Relaxed structures from a DFT study of V on Pt's site at the 1/2⟨110⟩ 60° dislocation in Pt (Fm-3m)

They can include metastable forms and reference structures, such as a clean host or a free molecule. Learned potentials proposed many of the starting structures, and made any amorphous part.

The defect in the dipole's cell (Pt629V), relaxed in PBEsol with the first 426 atoms held:
630
Lattice="42.2779 0 -0.6929 1.1936 27.1104 0.6847 0 0 8.3149" pbc="T T T"
Pt 24.826 0.915 -0.37
Pt 29.762 0.766 -0.285
Pt 19.886 1.14 -0.294
Pt 26.504 3.087 -0.287
Pt 14.929 1.365 -0.198
Pt 28.166 5.28 -0.194
Pt 23.306 5.441 -0.23
Pt 25.012 7.633 -0.173
Pt 31.406 2.979 -0.138
Pt 41.211 3.319 -0.053
Pt 33.006 5.25 -0.098
Pt 37.839 5.403 -0.083
Pt 29.799 7.508 -0.136
Pt 26.667 9.852 -0.117
Pt 28.278 12.093 -0.078
Pt 34.724 0.798 -0.013
Pt 39.685 1.034 0.012
Pt 36.293 3.096 -0.031
Pt 23.578 12.271 -0.046
Pt 25.168 14.496 0.01
Pt 20.491 14.74 0.061
Pt 26.767 16.726 0.053
Pt 22.11 16.962 0.119
Pt 6.497 8.136 0.16
Pt 23.827 19.183 0.162
Pt 19.104 19.406 0.208
Pt 25.807 21.382 0.175
Pt 20.867 21.591 0.25
Pt 27.601 23.53 0.167
Pt 29.29 25.69 0.233
Pt 22.611 23.738 0.27
Pt 24.325 25.874 0.278
Pt 19.376 26.111 0.375
Pt 3.902 3.552 0.641
Pt 0.425 5.613 0.55
Pt 2.385 1.282 0.67
Pt 5.384 5.79 0.67
Pt 7.409 1.505 0.841
Pt 27.291 0.828 1.023
Pt 22.359 1.022 1.047
Pt 17.409 1.259 1.143
Pt 24.053 3.176 1.091
Pt 12.444 1.446 1.191
Pt 28.954 3.017 1.151
Pt 19.124 3.394 1.151
Pt 9.064 3.68 1.159
Pt 30.59 5.237 1.244
Pt 25.738 5.352 1.16
Pt 20.866 5.542 1.173
Pt 15.929 5.752 1.247
Pt 27.405 7.556 1.227
Pt 22.625 7.728 1.214
Pt 32.248 0.738 1.261
Pt 33.849 3.011 1.324
Pt 14.135 3.605 1.255
Pt 35.419 5.313 1.308
Pt 40.266 5.507 1.277
Pt 10.762 5.854 1.346
Pt 32.19 7.507 1.269
Pt 17.899 7.949 1.26
Pt 13.284 8.148 1.343
Pt 29.034 9.793 1.27
Pt 24.306 9.941 1.27
Pt 19.616 10.17 1.302
Pt 25.925 12.167 1.324
Pt 37.2 0.908 1.405
Pt 42.171 1.156 1.377
Pt 38.747 3.204 1.353
Pt 8.763 8.133 1.436
Pt 14.958 10.408 1.369
Pt 21.236 12.392 1.36
Pt 16.558 12.638 1.411
Pt 27.513 14.403 1.367
Pt 22.828 14.614 1.423
Pt 7.009 26.345 1.436
Pt 10.299 10.499 1.458
Pt 11.866 12.784 1.473
Pt 18.149 14.861 1.467
Pt 13.451 15.044 1.499
Pt 8.742 15.061 1.545
Pt 24.44 16.837 1.476
Pt 19.773 17.083 1.526
Pt 15.062 17.283 1.539
Pt 10.327 17.362 1.539
Pt 26.149 19.072 1.509
Pt 7.154 19.589 1.536
Pt 8.726 21.892 1.52
Pt 5.439 24.047 1.453
Pt 5.625 10.413 1.583
Pt 7.17 12.741 1.56
Pt 21.477 19.298 1.577
Pt 16.719 19.502 1.596
Pt 11.931 19.631 1.558
Pt 23.322 21.483 1.603
Pt 13.566 21.857 1.617
Pt 25.098 23.625 1.606
Pt 10.327 24.161 1.561
Pt 26.805 25.769 1.621
Pt 4.186 8.041 1.68
Pt 18.426 21.693 1.653
Pt 20.14 23.853 1.695
Pt 15.229 24.049 1.711
Pt 21.849 25.993 1.715
Pt 11.971 26.372 1.709
Pt 16.908 26.219 1.792
Pt 2.878 5.714 1.933
Pt 1.406 3.435 2.005
Pt 4.893 1.414 2.082
Pt 6.46 3.672 2.175
Pt 24.826 0.915 2.402
Pt 29.762 0.766 2.487
Pt 19.886 1.14 2.478
Pt 9.943 1.492 2.474
Pt 26.504 3.087 2.484
Pt 21.594 3.28 2.498
Pt 23.306 5.441 2.541
Pt 14.929 1.365 2.573
Pt 31.406 2.979 2.634
Pt 16.637 3.508 2.587
Pt 28.166 5.28 2.577
Pt 18.411 5.65 2.59
Pt 8.079 5.824 2.644
Pt 29.799 7.508 2.636
Pt 25.012 7.633 2.599
Pt 20.252 7.835 2.617
Pt 36.293 3.096 2.741
Pt 41.211 3.319 2.719
Pt 11.615 3.668 2.662
Pt 33.006 5.25 2.674
Pt 37.839 5.403 2.688
Pt 13.394 5.828 2.683
Pt 15.576 8.061 2.684
Pt 26.667 9.852 2.654
Pt 21.955 10.049 2.667
Pt 17.285 10.295 2.717
Pt 28.278 12.093 2.694
Pt 23.578 12.271 2.726
Pt 34.724 0.798 2.759
Pt 39.685 1.034 2.783
Pt 11.017 8.177 2.773
Pt 12.629 10.482 2.798
Pt 18.898 12.518 2.77
Pt 14.214 12.732 2.826
Pt 25.168 14.496 2.782
Pt 20.491 14.74 2.833
Pt 26.767 16.726 2.824
Pt 4.534 26.236 2.789
Pt 6.497 8.136 2.932
Pt 7.97 10.47 2.898
Pt 9.519 12.784 2.899
Pt 15.803 14.967 2.87
Pt 11.096 15.078 2.904
Pt 22.11 16.962 2.891
Pt 17.423 17.193 2.923
Pt 7.96 17.331 2.938
Pt 12.695 17.344 2.923
Pt 23.827 19.183 2.934
Pt 9.541 19.634 2.925
Pt 25.807 21.382 2.947
Pt 6.312 21.83 2.886
Pt 11.142 21.902 2.95
Pt 27.601 23.53 2.939
Pt 7.883 24.131 2.87
Pt 9.486 26.403 2.935
Pt 19.104 19.406 2.98
Pt 14.325 19.58 2.967
Pt 20.867 21.591 3.021
Pt 15.994 21.783 3.035
Pt 22.611 23.738 3.042
Pt 12.779 24.121 3.044
Pt 29.29 25.69 3.004
Pt 24.325 25.874 3.05
Pt 17.681 23.958 3.103
Pt 19.376 26.111 3.147
Pt 14.443 26.308 3.173
Pt 0.425 5.613 3.322
Pt 2.385 1.282 3.441
Pt 3.902 3.552 3.412
Pt 5.385 5.79 3.442
Pt 7.409 1.505 3.613
Pt 27.291 0.828 3.794
Pt 22.359 1.022 3.818
Pt 17.409 1.259 3.915
Pt 28.954 3.017 3.923
Pt 24.053 3.176 3.863
Pt 19.124 3.394 3.923
Pt 9.064 3.68 3.931
Pt 25.738 5.352 3.931
Pt 20.866 5.543 3.944
Pt 32.248 0.738 4.032
Pt 12.444 1.446 3.963
Pt 14.135 3.605 4.027
Pt 30.59 5.237 4.016
Pt 40.266 5.507 4.048
Pt 15.929 5.752 4.018
Pt 32.19 7.507 4.04
Pt 27.405 7.556 3.998
Pt 22.625 7.728 3.986
Pt 17.9 7.949 4.032
Pt 29.034 9.793 4.042
Pt 24.306 9.941 4.042
Pt 42.171 1.156 4.149
Pt 33.849 3.011 4.096
Pt 38.747 3.204 4.125
Pt 35.419 5.313 4.079
Pt 10.763 5.854 4.118
Pt 13.284 8.148 4.114
Pt 19.616 10.17 4.074
Pt 14.958 10.408 4.14
Pt 25.925 12.167 4.095
Pt 21.236 12.392 4.132
Pt 27.513 14.403 4.139
Pt 37.2 0.908 4.177
Pt 8.763 8.133 4.208
Pt 10.299 10.499 4.23
Pt 16.558 12.638 4.183
Pt 11.866 12.784 4.245
Pt 22.828 14.614 4.195
Pt 18.149 14.861 4.239
Pt 24.44 16.837 4.247
Pt 5.439 24.047 4.225
Pt 7.009 26.345 4.208
Pt 7.17 12.741 4.331
Pt 13.451 15.044 4.271
Pt 8.742 15.061 4.316
Pt 19.773 17.083 4.298
Pt 15.062 17.283 4.311
Pt 10.327 17.362 4.311
Pt 26.149 19.072 4.281
Pt 21.477 19.298 4.349
Pt 7.153 19.589 4.308
Pt 11.931 19.631 4.33
Pt 8.726 21.892 4.292
Pt 10.327 24.161 4.332
Pt 5.625 10.413 4.355
Pt 16.719 19.502 4.367
Pt 23.322 21.483 4.375
Pt 18.426 21.693 4.425
Pt 13.566 21.857 4.389
Pt 25.097 23.625 4.377
Pt 26.805 25.769 4.392
Pt 4.186 8.041 4.452
Pt 20.14 23.853 4.467
Pt 15.229 24.049 4.482
Pt 21.849 25.992 4.487
Pt 11.971 26.372 4.48
Pt 16.908 26.219 4.564
Pt 2.878 5.714 4.705
Pt 1.406 3.435 4.777
Pt 4.894 1.414 4.854
Pt 6.46 3.672 4.947
Pt 24.826 0.915 5.174
Pt 19.886 1.14 5.25
Pt 9.943 1.492 5.246
Pt 29.762 0.766 5.259
Pt 14.929 1.365 5.345
Pt 26.504 3.087 5.256
Pt 21.594 3.28 5.27
Pt 28.166 5.28 5.349
Pt 23.306 5.441 5.313
Pt 31.406 2.979 5.406
Pt 16.638 3.508 5.359
Pt 11.615 3.668 5.433
Pt 33.006 5.25 5.445
Pt 18.412 5.65 5.362
Pt 8.079 5.824 5.416
Pt 29.799 7.508 5.408
Pt 25.012 7.633 5.37
Pt 20.252 7.835 5.389
Pt 26.667 9.852 5.426
Pt 21.955 10.049 5.439
Pt 34.724 0.798 5.53
Pt 36.293 3.096 5.513
Pt 41.211 3.319 5.491
Pt 37.839 5.403 5.46
Pt 13.394 5.828 5.455
Pt 15.576 8.061 5.456
Pt 11.017 8.177 5.545
Pt 17.285 10.295 5.489
Pt 28.278 12.093 5.466
Pt 23.578 12.271 5.498
Pt 18.898 12.518 5.542
Pt 39.685 1.034 5.555
Pt 12.629 10.482 5.569
Pt 14.214 12.732 5.597
Pt 25.168 14.495 5.554
Pt 20.491 14.74 5.604
Pt 15.803 14.967 5.641
Pt 26.767 16.726 5.596
Pt 7.883 24.131 5.642
Pt 4.534 26.236 5.56
Pt 6.497 8.136 5.703
Pt 7.97 10.47 5.67
Pt 9.519 12.784 5.67
Pt 11.096 15.078 5.675
Pt 22.11 16.962 5.663
Pt 17.423 17.193 5.695
Pt 7.96 17.331 5.71
Pt 12.695 17.344 5.695
Pt 23.827 19.183 5.705
Pt 9.541 19.634 5.697
Pt 14.325 19.58 5.739
Pt 25.806 21.382 5.718
Pt 6.312 21.83 5.658
Pt 11.142 21.902 5.722
Pt 27.6 23.529 5.711
Pt 9.486 26.403 5.706
Pt 19.104 19.406 5.751
Pt 20.867 21.591 5.793
Pt 15.994 21.783 5.807
Pt 22.61 23.738 5.813
Pt 12.779 24.121 5.815
Pt 29.29 25.69 5.776
Pt 24.325 25.874 5.822
Pt 17.68 23.958 5.875
Pt 19.376 26.111 5.919
Pt 14.443 26.308 5.944
Pt 0.425 5.613 6.093
Pt 2.385 1.282 6.213
Pt 3.902 3.552 6.184
Pt 5.385 5.79 6.213
Pt 7.409 1.505 6.384
Pt 27.291 0.828 6.566
Pt 22.359 1.022 6.59
Pt 24.053 3.176 6.634
Pt 17.409 1.259 6.687
Pt 12.444 1.446 6.735
Pt 28.954 3.017 6.695
Pt 19.124 3.394 6.695
Pt 9.064 3.68 6.702
Pt 25.738 5.352 6.703
Pt 20.866 5.543 6.716
Pt 32.248 0.738 6.804
Pt 14.135 3.605 6.798
Pt 30.59 5.237 6.788
Pt 40.266 5.507 6.82
Pt 15.929 5.752 6.79
Pt 32.19 7.507 6.812
Pt 27.405 7.556 6.77
Pt 22.625 7.728 6.758
Pt 17.9 7.949 6.803
Pt 29.034 9.793 6.814
Pt 24.306 9.941 6.814
Pt 19.616 10.17 6.846
Pt 37.2 0.908 6.948
Pt 42.171 1.156 6.921
Pt 33.849 3.011 6.867
Pt 38.747 3.204 6.897
Pt 35.419 5.313 6.851
Pt 10.762 5.854 6.889
Pt 13.284 8.148 6.886
Pt 14.958 10.408 6.912
Pt 25.925 12.167 6.867
Pt 21.236 12.392 6.904
Pt 27.513 14.403 6.911
Pt 8.763 8.133 6.98
Pt 10.299 10.499 7.002
Pt 16.558 12.638 6.954
Pt 11.866 12.784 7.017
Pt 22.828 14.614 6.966
Pt 18.149 14.861 7.011
Pt 13.451 15.044 7.042
Pt 24.44 16.837 7.019
Pt 5.439 24.047 6.996
Pt 7.009 26.345 6.979
Pt 5.625 10.413 7.126
Pt 7.17 12.741 7.103
Pt 8.742 15.061 7.088
Pt 19.773 17.083 7.07
Pt 15.062 17.283 7.083
Pt 10.327 17.362 7.083
Pt 26.149 19.072 7.053
Pt 21.477 19.298 7.12
Pt 16.719 19.502 7.139
Pt 7.153 19.589 7.08
Pt 11.931 19.631 7.101
Pt 23.322 21.483 7.147
Pt 8.726 21.892 7.063
Pt 25.097 23.625 7.149
Pt 10.327 24.161 7.104
Pt 4.186 8.041 7.224
Pt 18.426 21.693 7.196
Pt 13.566 21.857 7.16
Pt 20.14 23.853 7.239
Pt 26.805 25.769 7.164
Pt 15.229 24.049 7.254
Pt 21.849 25.992 7.259
Pt 16.908 26.219 7.336
Pt 11.971 26.372 7.252
Pt 1.406 3.435 7.549
Pt 2.878 5.714 7.477
Pt 4.893 1.414 7.625
Pt 6.46 3.672 7.718
Pt 9.943 1.492 8.018
Pt 21.594 3.28 8.042
Pt 16.637 3.508 8.131
Pt 18.411 5.65 8.134
Pt 11.615 3.668 8.205
Pt 8.079 5.824 8.187
Pt 13.393 5.828 8.227
Pt 20.252 7.835 8.16
Pt 15.576 8.061 8.227
Pt 21.955 10.049 8.211
Pt 11.017 8.177 8.317
Pt 17.285 10.295 8.261
Pt 12.629 10.482 8.341
Pt 18.898 12.518 8.314
Pt 4.533 26.236 8.332
Pt 7.97 10.47 8.442
Pt 14.214 12.732 8.369
Pt 9.519 12.784 8.442
Pt 15.803 14.967 8.413
Pt 11.096 15.078 8.447
Pt 6.312 21.83 8.429
Pt 7.883 24.131 8.414
Pt 17.423 17.193 8.467
Pt 7.96 17.331 8.482
Pt 12.695 17.344 8.467
Pt 9.541 19.634 8.468
Pt 14.325 19.58 8.511
Pt 11.142 21.902 8.493
Pt 9.485 26.403 8.478
Pt 15.994 21.783 8.578
Pt 17.68 23.958 8.647
Pt 12.779 24.121 8.587
Pt 14.443 26.308 8.716
Pt 40.858 10.083 -0.262
Pt 42.398 12.442 -0.337
Pt 39.348 7.732 -0.169
Pt 36.136 9.887 -0.159
Pt 37.701 12.25 -0.211
Pt 39.246 14.647 -0.235
Pt 34.578 7.553 -0.115
Pt 31.403 9.779 -0.118
Pt 32.991 12.083 -0.123
Pt 29.865 14.355 -0.052
Pt 34.571 14.412 -0.14
Pt 36.143 16.737 -0.147
Pt 31.431 16.642 -0.037
Pt 32.965 19.003 -0.021
Pt 28.442 18.989 0.079
Pt 30.986 21.285 0.075
Pt 3.283 10.302 0.277
Pt 32.676 23.461 0.269
Pt 1.832 7.935 0.398
Pt 34.328 25.636 0.584
Pt 36.362 21.34 0.754
Pt 37.836 23.583 0.785
Pt 42.804 23.828 0.781
Pt 39.348 25.859 0.753
Pt 41.3 21.524 0.873
Pt 39.87 19.15 1.04
Pt 40.049 12.36 1.115
Pt 41.618 14.698 1.062
V 38.433 16.841 1.127
Pt 41.731 7.832 1.163
Pt 38.499 9.99 1.181
Pt 35.346 12.147 1.223
Pt 36.935 14.531 1.184
Pt 36.965 7.637 1.253
Pt 33.768 9.808 1.255
Pt 30.635 12.063 1.289
Pt 32.217 14.36 1.293
Pt 33.769 16.677 1.29
Pt 35.226 19.014 1.262
Pt 29.098 16.656 1.396
Pt 30.709 18.963 1.418
Pt 2.05 26.11 1.41
Pt 28.347 21.31 1.51
Pt 3.887 21.737 1.505
Pt 30.123 23.47 1.533
Pt 4.032 14.92 1.631
Pt 5.593 17.264 1.579
Pt 2.369 19.411 1.592
Pt 33.663 21.317 1.558
Pt 0.935 10.184 1.744
Pt 2.466 12.557 1.68
Pt 0.85 17.061 1.687
Pt 31.792 25.647 1.724
Pt 35.281 23.469 2.021
Pt 36.843 25.728 2.113
Pt 41.838 25.987 2.124
Pt 40.324 23.702 2.188
Pt 42.259 19.303 2.343
Pt 38.85 21.408 2.268
Pt 42.398 12.442 2.441
Pt 40.738 16.957 2.427
Pt 40.858 10.083 2.507
Pt 39.252 14.653 2.487
Pt 37.564 19.049 2.493
Pt 39.349 7.733 2.601
Pt 36.137 9.889 2.61
Pt 32.991 12.083 2.647
Pt 37.703 12.257 2.554
Pt 34.569 14.412 2.627
Pt 36.14 16.732 2.571
Pt 34.579 7.554 2.657
Pt 31.403 9.779 2.654
Pt 29.864 14.355 2.718
Pt 31.43 16.642 2.733
Pt 28.442 18.989 2.85
Pt 32.965 19.006 2.757
Pt 30.984 21.285 2.847
Pt 2.986 23.938 2.84
Pt 4.762 19.511 2.938
Pt 1.458 21.632 2.916
Pt 3.282 10.302 3.048
Pt 4.816 12.664 3.001
Pt 6.387 15.004 2.967
Pt 3.224 17.172 3.008
Pt 32.677 23.46 3.041
Pt 1.68 14.814 3.08
Pt 1.832 7.935 3.169
Pt 34.325 25.639 3.354
Pt 36.339 21.352 3.524
Pt 39.348 25.86 3.524
Pt 41.305 21.531 3.646
Pt 37.832 23.587 3.556
Pt 42.799 23.822 3.553
Pt 41.598 14.711 3.831
Pt 39.899 19.214 3.809
Pt 41.734 7.826 3.932
Pt 40.05 12.34 3.888
Pt 38.447 16.845 3.865
Pt 36.965 7.636 4.023
Pt 33.771 9.813 4.025
Pt 38.502 9.982 3.95
Pt 35.345 12.142 3.993
Pt 36.911 14.481 3.96
Pt 35.243 18.992 4.02
Pt 30.634 12.062 4.06
Pt 32.21 14.358 4.064
Pt 33.755 16.669 4.065
Pt 29.094 16.655 4.165
Pt 30.71 18.964 4.19
Pt 2.048 26.109 4.182
Pt 5.596 17.265 4.348
Pt 28.347 21.309 4.282
Pt 33.665 21.313 4.329
Pt 3.889 21.738 4.276
Pt 30.122 23.47 4.305
Pt 4.032 14.919 4.402
Pt 2.375 19.412 4.363
Pt 0.935 10.183 4.515
Pt 2.466 12.556 4.453
Pt 0.862 17.066 4.46
Pt 31.791 25.647 4.495
Pt 35.272 23.482 4.796
Pt 36.843 25.731 4.884
Pt 41.839 25.986 4.895
Pt 38.845 21.428 5.04
Pt 40.323 23.706 4.961
Pt 42.274 19.31 5.116
Pt 42.394 12.442 5.21
Pt 40.772 16.964 5.228
Pt 40.862 10.061 5.281
Pt 37.7 12.227 5.33
Pt 39.253 14.605 5.283
Pt 37.549 19.086 5.281
Pt 34.578 7.555 5.428
Pt 39.347 7.726 5.374
Pt 31.404 9.779 5.426
Pt 36.137 9.882 5.383
Pt 32.988 12.081 5.419
Pt 34.555 14.401 5.401
Pt 36.113 16.722 5.367
Pt 29.86 14.352 5.491
Pt 31.412 16.641 5.506
Pt 32.969 19 5.525
Pt 28.442 18.988 5.622
Pt 30.987 21.285 5.618
Pt 2.985 23.938 5.612
Pt 6.387 15.005 5.739
Pt 4.766 19.514 5.71
Pt 1.464 21.633 5.689
Pt 3.282 10.301 5.82
Pt 4.817 12.664 5.773
Pt 1.675 14.815 5.848
Pt 3.242 17.173 5.781
Pt 32.675 23.461 5.813
Pt 1.831 7.934 5.941
Pt 34.325 25.639 6.129
Pt 36.344 21.346 6.295
Pt 37.83 23.587 6.328
Pt 42.797 23.821 6.326
Pt 39.347 25.86 6.296
Pt 41.303 21.527 6.417
Pt 41.598 14.711 6.61
Pt 39.896 19.208 6.571
Pt 41.733 7.826 6.708
Pt 38.5 9.979 6.725
Pt 40.049 12.34 6.656
Pt 36.908 14.479 6.724
Pt 38.431 16.848 6.734
Pt 36.964 7.635 6.797
Pt 33.771 9.812 6.798
Pt 30.634 12.062 6.833
Pt 35.344 12.141 6.768
Pt 32.211 14.359 6.837
Pt 33.758 16.669 6.829
Pt 35.24 18.994 6.802
Pt 29.094 16.656 6.941
Pt 30.709 18.963 6.961
Pt 3.889 21.737 7.049
Pt 2.047 26.109 6.954
Pt 5.597 17.264 7.124
Pt 2.376 19.411 7.136
Pt 28.347 21.309 7.053
Pt 33.663 21.314 7.1
Pt 30.122 23.469 7.076
Pt 2.466 12.556 7.221
Pt 4.031 14.919 7.174
Pt 0.864 17.066 7.226
Pt 0.936 10.183 7.287
Pt 31.791 25.647 7.267
Pt 35.279 23.468 7.567
Pt 40.323 23.701 7.733
Pt 36.843 25.728 7.657
Pt 41.838 25.986 7.666
Pt 38.853 21.405 7.816
Pt 42.257 19.3 7.89
Pt 40.746 16.955 8.023
Pt 37.55 19.059 8.071
Pt 2.985 23.937 8.383
Pt 4.816 12.664 8.544
Pt 6.387 15.004 8.511
Pt 4.763 19.511 8.483
Pt 1.457 21.63 8.461
Pt 1.679 14.814 8.617
Pt 3.226 17.171 8.554
